Within PBEsol, Sr2ZrRuO6 (I4/m) is found to have a volume of 12.8 Å³/atom.
TiSi2-type TiGe2(010) (13.0 Å film) was studied in PBE, where its work function equals 4.50 eV.
ordered Ge0.5Si0.5O2(010) (P21/c, No. 14) (8.6 Å film) was studied in HSE06@PBE, where its electron affinity equals 4.95 eV.
Within r²SCAN, CuBiOTe(100) (P4/nmm, No. 129) (8.0 Å film) is found to have an electron affinity of 3.62 eV.
SrAg2Si2(100) (I4/mmm, No. 139) (4.4 Å film) was studied in vdW-DF-C09, where its work function equals 3.37 eV.
body-centered cubic Mo(111) (6.3 Å film) was studied in LDA, where its density of states within about 0.2 eV of the Fermi level equals 1.062 states/eV per atom.
Within PBEsol, CaF2-type PtAl2(111) (3.4 Å film) is found to have a mean distance to the nearest neighbour of 2.481 Å, a distance between the film's outermost nuclei of 1.214 Å and a shortest distance between two atoms of 2.481 Å.
Pt3Ni4Ge3Si (P3m1, No. 156) was studied in r²SCAN, where its lattice constant a equals 3.900 Å.
An atomically thin sheet of ordered In0.75Ga0.25Se0.75S0.25 (Pm, No. 6) (1 layer) was studied in r²SCAN+D3(BJ), where its mean distance to the nearest neighbour equals 2.522 Å, its height between the outermost atoms equals 5.221 Å, its lattice constant a equals 3.908 Å and its lattice constant b equals 6.770 Å.
Within PBE, Bi substituting for Sn (site 1 of 2) in MgCdSn2O6 (R3) (1 in 8) is found to have a net spin moment of the cell of 0.926 μB and a largest spin moment on one atom of 0.126 μB.
Sr2ZrTiO6 (I4/m) was studied in PBEsol, where its lattice constant a equals 5.610 Å and its lattice constant c equals 8.077 Å.
RhCuF8(100) (Imm2, No. 44) (6.2 Å film) was studied in LDA, where its work function equals 8.87 eV.
As substituting for S (site 2 of 3) in Ga4SeS3 (P3m1) (1 in 12) was studied in r²SCAN+D3(BJ) (remark: doubtful: the moment doesn't fit the electron count, so bands are partly filled on this k-mesh), where its net spin moment of the cell equals 0.889 μB and its largest spin moment on one atom equals 0.133 μB.
Within HSE06@PBE, HfZr2O6 (C2, No. 5) is found to have a computed band gap of 6.11 eV.
SrAgSeF (P4/nmm) was studied in r²SCAN+D3(BJ) (remark: doubtful: it includes the strain energy of another functional's geometry), where its formation energy equals -2.28 eV/atom.
An Al atom occupying a Ti lattice site (Al_Ti) in Na2TiMoO6 (R3, No. 146) (1 in 4) was studied in PBEsol (remark: doubtful), where its net spin moment of the cell equals 0.333 μB and its largest spin moment on one atom equals 0.028 μB.
VMn(110) (Pm-3m, No. 221) (11.9 Å film) was studied in PBEsol (remark: doubtful), where its density of states within about 0.2 eV of the Fermi level equals 0.792 states/eV per atom.
Within r²SCAN+rVV10, LiSc (P4/mmm, No. 123) (remark: doubtful: it includes the strain energy of another functional's geometry) is found to have a formation energy of 0.28 eV/atom.
monoclinic NaOH(010) (8.4 Å film) was studied in r²SCAN+D3(BJ) (remark: doubtful: it includes the strain energy of another functional's geometry), where its surface energy equals 0.66 J/m2.
ordered Al0.5In0.25Ga0.25Te (I222, No. 23) was studied in r²SCAN, where its formation energy equals -0.26 eV/atom.
A neutral Te vacancy (site 2 of 6) in Bi5SbTe9 (Cm) (30-atom cell, from the pure elements) was studied in LAK (remark: doubtful: it includes the strain energy of another functional's geometry), where its formation energy equals 1.01 eV.
A neutral Zr vacancy in ZrTiO4 (Pc) (24-atom cell) was studied in PBEsol, where its mean outward shift of the defect site's first shell of neighbours equals 0.253 Å and its largest shift of a host atom equals 1.021 Å.
Zn substituting for Ga in InGaAl2O6 (R3) (1 in 4) was studied in LDA (remark: doubtful: a missing or small moment may come from starting with too little spin, or none), where its net spin moment of the cell equals 0.000 μB and its largest spin moment on one atom equals 0.000 μB.
Within r²SCAN, a Sb atom occupying an As lattice site (Sb_As) (site 2 of 2) in ordered AlP0.25As0.75 (Amm2, No. 38) (1 in 12) (remark: doubtful: it includes the strain energy of another functional's geometry) is found to have a substitution energy of 1.11 eV.
Within PBEsol, Cr2Te3(11-20) (R-3, No. 148) (13.5 Å film) is found to have a density of states within about 0.2 eV of the Fermi level of 0.451 states/eV per atom, a spin polarisation near the Fermi level of 89.65 % and a largest spin moment on one atom of 3.075 μB.
Na5InSe4 (P21/m, No. 11) was studied in MACE-MPA-0 (machine-learned potential), where its shear modulus (Hill average) equals 9.03 GPa, its Young's modulus (Hill average) equals 23.62 GPa, its highest zone-centre vibration of the computed cell equals 209.4 cm⁻¹, its Poisson's ratio (Hill average) equals 0.309, its longitudinal speed of sound in a polycrystal equals 3.122 km/s and its transverse speed of sound in a polycrystal equals 1.643 km/s.
Within r²SCAN+D3(BJ), MgAgAs-type LuAuSn(110) (11.6 Å film) (remark: doubtful: it includes the strain energy of another functional's geometry) is found to have a surface energy of 1.61 J/m2.
Within PET-OMat-S (machine-learned potential), the (11-20) surface of CuGaSSe (P3m1) (5.9 Å film) is found to have a surface energy of 0.20 J/m2.
An atomically thin sheet of Bi3SbSe3Te3 (Cm, No. 8) (1 layer) was studied in r²SCAN+D3(BJ), where its mean distance to the nearest neighbour equals 2.905 Å, its height between the outermost atoms equals 7.359 Å, its lattice constant a equals 4.229 Å and its lattice constant b equals 7.329 Å.
Within PBEsol, a Mg atom occupying an In lattice site (Mg_In) (site 2 of 2) in ordered In0.4Ga0.2Al0.4N (R3m, No. 160) (1 in 6) is found to have a lattice constant a of 3.247 Å, a lattice constant c of 40.65 Å, a mean distance from the doped site to its 4 nearest neighbours of 2.040 Å and a change in volume per atom of -1.652 %.
Sb substituting for Sn in ZnSnO3 (R32) (1 in 8) was studied in PBEsol, where its computed widest gap near the Fermi level equals 0.588 eV and its computed gap between filled and empty levels equals 0.000 eV. Measurements on ZnSnO3 (phase not stated) find a band gap of 3.5 eV (1e+20 carriers per cm³).
Within PBE, a neutral P vacancy defect (v_P) (site 2 of 2) in ordered In0.5Ga0.5P0.75As0.25 (Cmm2, No. 35) (32-atom cell) (remark: doubtful: the moment doesn't fit the electron count, so bands are partly filled on this k-mesh) is found to have a net spin moment of the cell of 0.852 μB and a largest spin moment on one atom of 0.051 μB.